Calculated properties

1. α-cristobalite SiO2(101) with 4.9 single silanols per nm², then modified (added HCl: 1.2 per nm²), recoil ejection of H2O from the surface, kick along the outward normal to the group H2O as a whole, which has 1 O-Si bond to the surface and whose O lies 1.40 Å below the highest atom, 1.63 nm² cell at 0 K, one trajectory after a recoil of 7.274 eV: r2SCAN molecular dynamics (remark: may be off, as the trajectory didn't conserve energy well) gain in potential energy (at 98.76 fs) 5.53 eV, gain in potential energy (at 121.21 fs) 5.61 eV
2. mixed H/F-terminated Si(100)-(2×1) made by exchanging 6.8 H per nm² for F on dimers fully capped with one H per dimer atom, one impact of a neutral 25 eV Ar atom, normal incidence, aim point 0.1 Å from the highest-lying Si, line–atom distances 0.59 Å (F, 1.5 Å above top) and 0.10 Å (Si, at top), 0 K slab, depth = distance below the highest host atom, negative when above: r2SCAN molecular dynamics (remark: one trajectory, not a mean) gain in potential energy (at 285.9 fs) 10.33 eV, gain in potential energy (at 369.9 fs) 10.09 eV
3. HfO2(-111) (monoclinic, clean surface), one impact of a neutral 50 eV Ar atom, incidence angle 30° to the normal, impact parameters 1.97 Å (O, 1.0 Å below the top) and 0.48 Å (Hf, 1.5 Å below the top), 0 K, depth zero at the highest host atom, positive inward, negative outward: r2SCAN molecular dynamics (remark: one trajectory, not a mean) gain in potential energy (at 362.6 fs) 9.41 eV